First-principles data

| Crystal | Symmetry | System | Functional | Remark | Result | measured |
|---|---|---|---|---|---|---|
| CdHg2Zn2S5 | Imm2 | - | mBJ | - | direction-averaged hole mass mh (harmonic mean) 0.554 m₀ | - |
| Mg6ZnO7 | R-3m | - | GGA-PBE | - | direction-averaged hole mass mh (harmonic mean) 1.733 m₀ | - |
| titania-II | - | (100) biaxial strain, ε = +0.75% | GGA-PBE | - | direction-averaged hole mass mh (harmonic mean) 1.157 m₀; energy difference ΔE with respect to the unstrained lattice 0.935 meV atom⁻¹; average in-plane stress (σxx + σyy)/2 (tensile > 0) 2.151 GPa | unstrained TiO2 (anatase, I41/amd): hole mass 0.8 m_e (298 K) |
| ZrSiN2O | Cc | - | GGA-PBE | doubtful | direction-averaged hole mass mh (harmonic mean) 1.931 m₀ | - |
| Na3LiS4 | P-3m1 | (0001) biaxial strain, ε = -2.4% | vdW-DF-cx | - | direction-averaged hole mass mh (harmonic mean) 1.420 m₀ | - |
| Hf2SeSCl4 | P4/mmm | - | GGA-PBE | doubtful | direction-averaged hole mass mh (harmonic mean) 0.378 m₀ | - |
| PbSn3O4 | Cm | at 0.5 GPa | DFT-LDA | - | direction-averaged hole mass mh (harmonic mean) 0.899 m₀ | - |
| LiAu3O2 | R-3m | - | GGA-PBEsol | - | direction-averaged hole mass mh (harmonic mean) 0.243 m₀ | - |
| SrSc2TiO6 | Imm2 | - | GGA-PBEsol | - | direction-averaged hole mass mh (harmonic mean) 1.615 m₀; shear modulus (VRH average) 51.16 GPa; VRH Young's modulus 135.9 GPa; polycrystalline Poisson's ratio ν (Hill average) 0.328; longitudinal acoustic velocity (polycrystalline average) 6.774 km s⁻¹ | - |
| calcium zirconium oxide (CaZrO3) | Cm | (010) biaxial strain, ε = -1.6% | r²SCAN | doubtful | direction-averaged hole mass mh (harmonic mean) 3.030 m₀ | - |
| MgAl2TiO6 | R-3 | - | revPBE | - | direction-averaged hole mass mh (harmonic mean) 0.949 m₀ | - |
| Li7TaO6 | R3 | +1.5% biaxial strain in the (0001) plane | GGA-PBE | - | direction-averaged hole mass mh (harmonic mean) 1.191 m₀; energy difference ΔE with respect to the unstrained lattice 2.212 meV atom⁻¹; average in-plane stress (σxx + σyy)/2 (tensile > 0) 2.436 GPa | - |